First-principles data

formula, case, theory, remark, result
isolated slab with 2 metal-atom layers built from bulk ferroelectric Pca21 HfO2 in the (100) orientation, "polar axis along c, in-plane lattice parameters relaxed, areas refer to the as-cut cell, clean surfaces", one-shot HSE06 on r2SCAN+rVV10 orbitals and geometries, "not checked against measurements; the film left that phase as it relaxed, and what it became depends on the search", "surface excess energy per unit area relative to the parent crystal, averaged over both sides 0.703 J/m2; energy measured from that of the bulk P21/c monoclinic structure 626.1 meV per cation"
isolated slab with 4 metal-atom layers built from bulk ferroelectric Pca21 ZrO2 in the (001) orientation, "[001] polar axis, two-sided H2O adsorption, 2 per side per 27 Å² cell, sides defined by the as-cut polarization", PBEsol on r2SCAN+rVV10 geometries, "not checked against measurements; the film left that phase as it relaxed, and what it became depends on the search", "surface excess energy per unit area relative to the parent crystal and gaseous H2O at 0 K, averaged over both sides -0.235 J/m2; energy with respect to the bulk monoclinic (P21/c) phase and isolated H2O at 0 K -45.5 meV per cation"
isolated slab with 8 metal-atom layers built from bulk ferroelectric Pca21 Hf0.5Zr0.5O2 in the (011) orientation, "polar axis along c, alternating Hf/Zr layers, 1 OH⁻ added to the positive face and 1 H⁺ to the negative face per 1×2 cell (75 Å²)", r2SCAN on r2SCAN+rVV10 geometries, not checked against measurements; includes the effect of the field from its faces' net charge, "surface excess energy per unit area relative to the parent crystal and gaseous H2O at 0 K, averaged over both sides 1.444 J/m2; energy with respect to the bulk monoclinic (P21/c) phase and isolated H2O at 0 K 476.8 meV per cation"
free-standing (0001) film of 4 cation layers cut from hexagonal (P-3m1) La2O3, "2×2 slab with H2O adsorbed on both sides, 7 per 53 Å² on each, indexed to a 3.9 × 3.9 × 6.1 Å cell", PBEsol on r2SCAN+rVV10 geometries, "not checked against measurements; the film left that phase as it relaxed, and what it became depends on the search; the phase may yet survive in DFT", "surface excess energy per unit area relative to the parent crystal and gaseous H2O at 0 K, averaged over both sides -1.433 J/m2; energy relative to the bulk hexagonal (P-3m1) phase and free H2O at 0 K -597.3 meV per cation"